Calculations on the Y–Ge complex (Y_La–Ge_La) in hexagonal La2O3 with HSE06 (remark: Ge_La–Y_La(-1) has rearranged away from the named sites; the host may rearrange around Ge_La–Y_La(-1)) yield a pair binding energy for Ge_La⁻¹ + Y_La⁰ → (Ge_La-Y_La)⁻¹ (> 0 is attractive) of 0.12 eV.